Calculated properties

| Crystal | Space group | System | Theory | Remark | Result | measured |
|---|---|---|---|---|---|---|
| TiCu5Au4 | No. 12 | - | PBEsol | - | E_form -0.13 eV per atom | - |
| LaSn | No. 221 | - | r2SCAN+rVV10 | - | E_form -0.75 eV per atom | - |
| ZrSi | No. 65 | - | r2SCAN | - | E_form -0.56 eV per atom | ZrSi (B27 orthorhombic, Pnma): formation enthalpy = -35 kcal/mol, or -0.759 eV/atom |
| RuPtAl2 | No. 123 | P4/mmm ordered phase, 67% dissimilar pairs | r2SCAN | - | length of lattice vector a 4.181 angstrom; c 3.112 angstrom; crystallographic density Dx 10.69 g/cm^3; mean nearest-neighbour distance 2.606 angstrom | - |
| HfPdSi | No. 62 | +1.5% (001) biaxial strain | PET-MAD-S 1.6 (machine-learned potential) | - | ΔE vs. the undeformed cell 6.628 meV/atom; average in-plane stress (tensile positive) 4.328 GPa | - |
| In3AlGa2N3Sb3 | No. 157 | - | r2SCAN | - | electronic DOS in a window of about ±0.4 eV centered on the Fermi energy 0.170 states/eV per atom | - |
| Mn4Fe3Ni | No. 139 | - | PBEsol | without LO-TO splitting | ω_max(Γ) 300 cm⁻¹ | - |
| Pt4Cu3Al | No. 139 | - | PBEsol | - | electronic DOS in a window of about ±0.2 eV centered on the Fermi energy 0.396 states/eV per atom; G_VRH 73.60 GPa; E_Hill 198.9 GPa; C11 312.5 GPa; C12 173.9 GPa; C13 201.1 GPa | - |